Compound & Symmetry & Functional & Remark & Result \\
\hline
W-Ru compound WRu$_{3}$ & No. 139 & r²SCAN & - & permittivity at 633 nm (ε1) -12; permittivity at 633 nm (ε2) 41 \\
YRhNpO6 & P-31c & r²SCAN & - & mean electron effective mass 4.90 m_e \\
C$_{24}$H$_{22}$ClNO$_{3}$ & No. 1 & r2SCAN+rVV10 & - & electron density of states mass 15 m_e; effective density of conduction states at 300 K 1.5e+21 per cm³; distance to the next conduction band 0.91 eV; hole mass 34 m_e; hole density of states mass 14 m_e; effective density of valence states at 300 K 1.4e+21 per cm³ \\
Nb-V-Al compound Nb$_{6}$VAl & No. 200 & r²SCAN & metallic, and in good metals electrons carry most of the heat & electronic thermal conductivity by Wiedemann Franz at 300 K 8.7 W/(m K); bulk over shear modulus 2.52; longitudinal sound speed 5.81 km/s; transverse sound speed 2.96 km/s; mean sound speed 3.32 km/s; Debye temperature 382 K; minimum lattice thermal conductivity 0.97 W/(m K) \\